When Ca2GaSnN (P21/m) is calculated with DFT (r2SCAN), the formation energy is -0.78 eV/atom. We ran DFT (r2SCAN) on Al3Fe4Si (C2/m) and found that its formation energy is -0.21 eV/atom.